First-principles data

## ordered InP0.625Sb0.375 (#1), Te at the Sb position (Te_Sb) (site 1 of 3), on 1 of 6 sublattice sites
GGA-PBEsol results
remark: doubtful: it relaxed to a cell whose proportions differ from the given one's by over 8%
substitution energy E_sub: -0.08 eV

## chalcopyrite MgSiAs2, In at the Si position (In_Si), on 1 of 16 sublattice sites
GGA-PBEsol results
substitution energy E_sub: 0.87 eV

## WAlO4 (#65), Re at the W position (Re_W), on 1 of 4 sublattice sites
GGA-PBEsol results
remark: doubtful: a reported test of magnetic order or of stability may not show what is said of it
substitution energy E_sub: 1.27 eV

## SnSi5 (#1), Ge at the Si position (Ge_Si) (site 8 of 10), on 1 of 30 sublattice sites
HSE results
remark: doubtful: it includes the strain energy of another functional's geometry
substitution energy E_sub: -0.01 eV